- HoCo3B2 [P6/mmm]: DFT (r2SCAN) absorption cross section per unit volume of a small sphere in water from 400 to 700 nm 16 μm²/μm³, absorption cross section per unit volume of a small sphere in water from 700 to 1350 nm 4.6 μm²/μm³
- tetragonal ZnLi6O4 [P4_2/nmc, No. 137]: r2SCAN shifted to the HSE06 gap n_o(589 nm) 1.71, refractive index along the c axis at 589 nm 1.68
- Mg6CoVO8 [P4/mmm]: r2SCAN+U average QTAIM atomic volume of Mg 4.5 Å³, average QTAIM atomic volume of Co 8.7 Å³, average QTAIM atomic volume of V 9.2 Å³, average QTAIM atomic volume of O 13.3 Å³
- RuIr2Cu [P4/mmm]: DFT (r2SCAN) Ru-4d N(E_F) per eV per Ru atom 0.93, Ir-5d N(E_F) per eV per Ir atom 0.91, Cu-3d N(E_F) per eV per Cu atom 0.27
- tetragonal PdNi2Si2 [P4/mbm, No. 127]: DFT (r2SCAN) shear modulus 73.6 GPa, elastic modulus 197 GPa, Poisson's ratio ν 0.34, density 7.82 g/cc, bulk modulus B 202 GPa, universal anisotropy index A^U 0.26
- monoclinic WNiMg2O6 [P2_1/c, No. 14]: hybrid DFT (HSE06) computed smallest direct gap 4.03 eV, computed E_g (with SOC) 3.87 eV
- monoclinic Er2LaK3S6 [C2/m, No. 12]: r2SCAN+rVV10 shortest Er–S bond length 2.74 Å, shortest La–S bond length 2.88 Å, shortest K–S bond length 3.11 Å
- tetragonal InZn4Zr5 [P4/mmm, No. 123]: DFT (r2SCAN) optical reflectivity R at 450 nm 54 %, optical reflectivity R at 550 nm 56 %, optical reflectivity R at 633 nm 54 %, optical reflectivity R at 650 nm 53 %